First-principles data

Compound	Space group	System	Method	Remark	Result
O_i defect in amorphous In-Ga-Zn oxide, cation ratio In:Ga:Zn = 3:1:1	-	where at net charge 0 the defect is a peroxide dumbbell, its two O ends bound to In at 2.26/2.29/2.31 Å and 2.27/2.28 Å respectively	DD-PBE0	a learned potential made the glass; not checked against measurements, and a related check on crystals missed; a single hole may be bound too weakly; one site in one model; includes a lasting rearrangement of the glass	(-/2-) double acceptor level below the conduction band 0.81 eV; (-/2-) double acceptor level above the valence band 1.98 eV
diamond-cubic Ge	Fd-3m	Ga on Ge's site next to a vacancy of Ge, in its lowest form at each charge	DD-r²SCAN	-	relaxation volume ΔV_rel of the 0 charge state -11.6 Å3; lower bound over defect orientations of the formation energy change per unit tensile biaxial strain in the (001) plane, defect charge 0 50 meV/%; (dE_f/dε_∥)_max over orientations, (001) biaxial strain, tension positive, q = 0 108 meV/%; rate of change of the formation energy with uniaxial-stress tensile strain along [110], q = 0, lowest value over orientations 12 meV/%; rate of change of the formation energy with uniaxial-stress tensile strain along [110], q = 0, highest value over orientations 86 meV/%